Simulation summary

compound; space group; case; method; average DOS within approximately ±0.4 eV of the Fermi level [states/eV per atom]
NbZr₂Se₆; -; Te replacing Se (next to 1 Nb and 2 Zr) in a sheet, 1 in 18; rev-vdW-DF2; 0.462
Al₂Cu₉Sc; No. 12; neutral Al antisite on the Cu site (7-fold site), 36-atom cell; r2SCAN; 0.427
Cu₂Ag; No. 12; neutral Cu vacancy (site 3 of 3), 36-atom cell; HSE12s; 0.239
Nb₄Sr₃O₁₂; No. 204; Ta replacing Nb, 1 in 8; HSE06; 0.151